reactant complex of the gas-phase abstraction MoH2(EtCp)2 + OH → MoH(EtCp)2 + H2O, 2S+1 = 2 | r2SCAN-D4//ωB97X-D3(BJ) (remark: not checked against measurements) | enthalpy change from the free reactants at 298 K: -156.8 kJ mol⁻¹
product complex of the gas-phase abstraction WH2Cp2 + F → WHCp2 + HF, 2S+1 = 2 | PW6B95-D3(BJ)//ωB97X-D3(BJ) (remark: not checked against measurements; strong spin-orbit coupling is left out) | enthalpy change from the free reactants at 298 K: -292.3 kJ mol⁻¹
reactant complex of the gas-phase abstraction Rh(EtCp)(cod) + OH → Rh(cyclo[C(CH2CH2)CHCHCHCH])(cod) + H2O, doublet; cod: 1,5-cyclooctadiene | PBE0-D3(BJ)//ωB97X-D3(BJ) (remark: not checked against measurements) | enthalpy change from the free reactants at 298 K: -61.5 kJ mol⁻¹
reactant complex of the gas-phase abstraction TiCpCl3 + GeH3 → TiCpCl2 + GeH3Cl, 2S+1 = 2 | PBE0-D3(BJ)//ωB97X-D3(BJ) (remark: not checked against measurements) | enthalpy change from the free reactants at 298 K: -8.4 kJ mol⁻¹
an intermediate of the gas-phase oxidative addition RhCl(PF3) + GeH4 → RhH(GeH3)Cl(PF3), triplet, with both the old and the new bonds | ωB97M-V//ωB97X-D3(BJ) (remark: not checked against measurements) | enthalpy change from the free reactants at 298 K: -53.7 kJ mol⁻¹
product complex of the vapor-phase ligand redistribution Rh(CH₃)F₅ + Al(CH₃)₃ → Rh(CH₃)₂F₄ + Al(CH₃)₂F, quartet PES | r2SCAN-D4//ωB97X-D3(BJ) (remark: not checked against measurements; a species has a lower, rearranged form; a species is a high-lying quartet, not what would really form) | enthalpy change from the free reactants at 298 K: -487.6 kJ mol⁻¹
product complex of the vapor-phase ligand redistribution AlHCl₂ + SiH₄ → AlH₂Cl + SiH₃Cl, multiplicity: singlet | ωB97M-V//ωB97X-D3(BJ) (remark: not checked against measurements) | enthalpy change from the free reactants at 298 K: 33.3 kJ mol⁻¹
product complex of the vapor-phase ligand redistribution ZrF₄ + GeH₄ → ZrHF₃ + GeH₃F, multiplicity: singlet | r2SCAN-D4//ωB97X-D3(BJ) (remark: not checked against measurements) | enthalpy change from the free reactants at 298 K: 113.7 kJ mol⁻¹
an intermediate of the gas-phase ligand exchange MoO2I2 + TiCl4 → MoO2ClI + TiCl3I, singlet, with both the old and the new bonds | ωB97M-V//ωB97X-D3(BJ) (remark: not checked against measurements) | enthalpy change from the free reactants at 298 K: 29.9 kJ mol⁻¹
reactant complex (RC) for TiF₄ + CH₃C(O)OH → Ti(CH₃C(O)O)F₃ + HF (protolysis, gas phase), multiplicity: singlet | r2SCAN-D4//ωB97X-D3(BJ) (remark: not checked against measurements) | enthalpy change from the free reactants at 298 K: -72.4 kJ mol⁻¹
reactant complex (RC) for RhF₆ + CH₃CH(CH₃)OH → Rh(CH₃CH(CH₃)O)F₅ + HF (protolysis, gas phase), quartet PES | r2SCAN-D4//ωB97X-D3(BJ) (remark: not checked against measurements) | enthalpy change from the free reactants at 298 K: -80.4 kJ mol⁻¹
precursor complex of the gas-phase proton-transfer ligand exchange Cu(acac)2 + CH₃CH(CH₃)OH → Cu(CH₃CH(CH₃)O)(acac) + Hacac, doublet; Hacac: acetylacetone (enol), acac: acetylacetonate | PW6B95-D3(BJ)//ωB97X-D3(BJ) (remark: not checked against measurements) | enthalpy change from the free reactants at 298 K: -35.5 kJ mol⁻¹